compound; space group; case; functional; remark; result
Co5Pd; P4/mmm; (110)-oriented surface, 3.6 Å thick film; r2SCAN+SOC; -; workfunction 4.62 eV
FeGa12Ni3; Amm2; -; r2SCAN; doubtful: it includes the strain energy of another functional's geometry; E_f -0.16 eV per atom
GaMg3; Pm-3m; (111)-oriented surface, 12.5 Å thick film; PBEsol; -; surface energy γ 0.63 J m⁻²
Br6Ca2Mn; P-31m; -; PBEsol+DMFT; -; "largest paramagnetic-state d-shell local moment at long times 4.875 Bohr magnetons; largest instantaneous d-shell magnetic moment 4.887 Bohr magnetons"